First-principles data

With PET-OMat-S (machine-learned potential), we obtain for orthorhombic Ca4Pd2CuAgP4 (Imm2, no. 44) a transverse speed of sound in a polycrystal of 2.685 km/s and an elastic Debye temperature of 328.2 K.
With DFT (PBEsol), we obtain for tetragonal La2Os4GaCu3C2 (I4mm, no. 107) a transverse speed of sound in a polycrystal of 2.739 km/s and an elastic Debye temperature of 367.1 K.
Calculations on triclinic Ti4TaMo3C6 (P1, no. 1) with PET-MAD-S 1.6 (machine-learned potential) yield a transverse speed of sound in a polycrystal of 3.813 km/s and an elastic Debye temperature of 556.5 K.
With hybrid DFT (HSE06), we obtain for orthorhombic V4Mo2MnFe (Pmm2, no. 25) a transverse speed of sound in a polycrystal of 3.763 km/s and an elastic Debye temperature of 534.7 K.